Crystal & Space group & Case & Method & Remark & Result \\
\hline
OH⁻-mediated Hf–O bond scission in the HfO$_2$ model cluster Hf(OH)$_3$-OHf(OH)$_3$ in water & - & microsolvated by 3 additional H2O, c(etchant) = 1 mol/L, bond hydrolysis & ωB97M-V/C-PCM//B3LYP-D4 & this method missed its lab check; the metal has fewer neighbors than in many solids, so may react far more easily than its film; the metal may hold too few waters; ωB97M-V's barriers on metals are below measured ones; forms with a further bridge, which can be much lower, were left out & Δ‡G at 25 °C (greatest increase from the reactants or any preceding local minimum) 60.8 kJ mol⁻¹; log10 k (Eyring, per bond, k in s⁻¹, 25 °C, 1 M etchant) 2.1 \\
Cl$_2$/α-quartz SiO$_2$(0001), geminal silanol density 9.7 nm⁻² & - & molecularly adsorbed at 0.70 per nm² & RPBE-D3//r2SCAN+rVV10 & the same calculation in r2SCAN+rVV10 missed its lab check & E$_{ad}$ (negative values indicate attraction to the surface) -0.20 eV \\
wurtzite gallium(III) nitride & P6$_3$mc, no. 186 & P–Fe complex (P$_{N}$–Fe$_{Ga}$), charge +1, C3v symmetry, local vibrational mode: the 2nd highest of 2, 2-fold degenerate, in a phonon gap & RPBE at r2SCAN's lattice & its lab check passed, but had no case like this & harmonic frequency ω 410 cm^-1 \\
gaseous Rh(iPr-amd)(CO)⁻ & - & doublet, anion of: carbonyl(N,N'-diisopropylacetamidinato)rhodium & ωB97X-D3(BJ) & - & Hirshfeld atomic charge of Rh -0.03 e; Hirshfeld charge on the N,N'-diisopropylacetamidinato ligand -0.56 e; sum of Hirshfeld atomic charges over the CO ligand -0.41 e; Hirshfeld spin density on Rh 0.84; Hirshfeld spin population on the N,N'-diisopropylacetamidinato ligand 0.10; Hirshfeld fragment spin population ρ$_{spin}$ of the carbonyl ligand 0.06 \\
gas-phase reaction cyclo[CH(SiH3)CHCHCHCH] → CpH + SiH2 & - & - & ωB97M(2)//PBE0-D3(BJ) & the same calculation in ωB97M-V missed its lab check on main-group barriers & enthalpy of activation at 298 K for a single step 291.7 kJ mol⁻¹ \\
MoSi2 & I4/mmm & free-standing 1.13 nm thick (110) film, 5 atomic layers, with 5.6 F atoms/nm² adsorbed in an ordered layer on the top face & r²SCAN & this method missed its lab check on elements' work functions & average work function of the top and bottom surfaces 4.82 eV \\
isolated neutral Si–Au atom pair & - & lowest state identified, spin-unrestricted SCF & scalar-relativistic r2SCAN & - & N$_α$ − N$_β$ at R = 2 Å 1 \\
(0001) surface of fluorinated α-Al$_2$O$_3$, 15.3 F atoms/nm² & - & ligand transfer F* + Zn(CH3)2 → CH3* + ZnF(CH3), which hands CH3 to a top Al atom (originally bonded to 3 O and 3 F), 1.37 nm² surface cell & rev-vdW-DF2//r2SCAN+rVV10 & r2SCAN+rVV10 missed its lab check on barriers; a surface atom is also pulled from its site & ΔE‡ relative to the adsorbed state 1.76 eV; apparent activation barrier relative to the separated reactants 1.52 eV; backward barrier from the adsorbed product state 0.38 eV \\